Cu(100) (clean surface), reaction [C6H6N]* + Hf(NMe2)4 → NMe2* + [C6H6N]Hf(NMe2)3 (Hf(NMe2)4 = tetrakis(dimethylamido)hafnium) at a full inhibitor layer of aniline (bound by aniline → C6H6N* + ½ H2; 3.9 per nm²), cell footprint 1.01 nm² by r2SCAN+rVV10 (remark: a surface atom is drawn up, over an unknown barrier; an inhibitor lifts off the surface, over an unknown barrier; an unconfirmed saddle) -> transition-state Bader charge of the reacting Cu atom 0.57 e, transition-state Bader charge of the reacting Hf atom 2.37 e
Cu<sub>2</sub>O(100) surface bearing 5.6 bridging OH groups per nm², representing the native oxide of copper, reaction butanal → butanal* (bound by its C and its O, with one of the surface's OH pulled off it and onto the C), cell footprint 1.43 nm² by r2SCAN+rVV10 -> transition-state Bader charge of the reacting Cu atom 0.55 e, transition-state Bader charge of the reacting C atom 1.04 e